First-principles data

Formula & Space group & System & Theory & Remark & Specific surface energy [J/m^2] \\
\hline
CaYCuTe3 & P21/m & (010) surface, 6.3 Å film & r²SCAN+rVV10+SOC & doubtful: it includes the strain energy of another functional's geometry & 0.86 \\
La2CoAg & P2_1/m, #11 & (110)-oriented surface, 10.3 Å film & r²SCAN+rVV10 & - & 0.97 \\